First-principles data

Formula; System; Theory; Remark; Initial-state In 1s binding-energy shift (relative to its element's mean in the defect-free film) [eV]; Initial-state In 1s binding-energy shift (relative to the same atom without the defect) [eV]
amorphous In2O3; "In atom (with a share of the trapped electrons; neighbours O at 2.04, 2.07, 2.09 and 2.12 Å; nearest metal In at 3.14 Å; 5.09 Å from the defect) at interstitial H (charge -1; as a hydroxyl; nearest metals In at 2.5 Å, In at 2.7 Å, In at 2.9 Å, In at 2.9 Å and In at 3.1 Å)"; DFT (r2SCAN); "not checked against measurements; a learned potential made the glass; the structure isn't a minimum in HSE06; it may ionize in a larger cell; metals trap two of the electrons, and in HSE06 such forms are almost never as stable as charge +1; without the cell's charged background, about 0.2 eV higher per unit of positive charge; with the core hole its sign may differ"; 0.01; 0.45
non-crystalline In-Zn oxide of metal composition In:Zn = 5:1; "In atom (bonded to 6 O; 3.18 Å from the defect) at two interstitial H from a split H2 (charge 0; as one H on metal and a hydroxyl; the metals nearest to either H are In at 1.8 Å, Zn at 2.3 Å, In at 2.6 Å, In at 2.8 Å and In at 3.2 Å)"; DFT (r2SCAN); "not checked against measurements; a learned potential made the glass; with the core hole its sign may differ"; -0.47; -0.07